β-Ga2O3 [C2/m], interstitial P, charge +5, no free-carrier scattering, 1e20 defects/cm³ | PBEsol (partly with r2SCAN force constants) + T-matrix and Boltzmann transport (remark: the same calculation in r2SCAN missed its lab check on dopants that give free carriers; the defect's scattering is probably a little low; the longest shear waves are probably too slow; rough, as a distortion around the defect is nearly unstable) | mean phonon scattering rate at 1 THz due solely to defect-induced IFC changes 440 ns⁻¹
ZnInGaO4 (indium gallium zinc oxide) [R3m, no. 160], calcium dopant on an indium site (Ca(In)), ordered model, charge -1, no free-carrier scattering, 1e20 defects/cm³ | r2SCAN + T-matrix and Boltzmann transport (remark: this method missed its lab check on dopants that give free carriers; the defect's scattering is probably a little low; the real, disordered material conducts heat much less well) | mean phonon scattering rate at 1.5 THz due solely to defect-induced IFC changes 0.36 ns⁻¹